Calculated properties

[rev-vdW-DF2] ordered CoBr₂.₅Cl₀.₅ (space group Amm2): mixing energy relative to CoCl₃ and CoBr₃ in the P63/mcm structure = 0.118 meV per atom
[PET-OMat-S (machine-learned potential)] ordered CoBr₀.₅Cl₂.₅ (space group Amm2) (remark: doubtful: it includes the strain energy of another functional's geometry): mixing energy relative to CoCl₃ and CoBr₃ in the P63/mcm structure = -0.977 meV per atom
[PBE] CoBr₂Cl (space group Cmcm) (remark: doubtful: it includes the strain energy of another functional's geometry): mixing energy relative to CoCl₃ and CoBr₃ in the P63/mcm structure = -1.968 meV per atom